First-principles data

At the r²SCAN with HSE06 band edges level, the Mg self-interstitial in ringwoodite (dimagnesium silicate) (remark: further charges may be stable) shows a (2+/+) level relative to the valence band maximum of 5.01 eV and a (2+/+) level's depth below the conduction band minimum of 1.97 eV.
According to HSE06, the H interstitial in hexagonal Zn$_2$CuCa$_2$P$_3$ (P6$_3$/mmc, #194) has a (0/-) level relative to the valence band maximum of 0.02 eV and a (0/-) level's depth below the conduction band minimum of 0.87 eV.
According to HSE06, the H interstitial in chalcopyrite cadmium silicon diarsenide (I$\bar{4}$2d, #122) has a (+/-) level relative to the valence band maximum of 0.91 eV and a (+/-) level's depth below the conduction band minimum of 0.52 eV.
According to HSE06, C on the Si site in orthorhombic diruthenium trisilicide (Pbcn, #60) (on the 8d position, fractional coordinates 0.13, 0.4, 0.4) (remark: further charges may be stable) has a (0/4-) level relative to the valence band maximum of 0.97 eV and a (0/4-) level's depth below the conduction band minimum of 0.11 eV.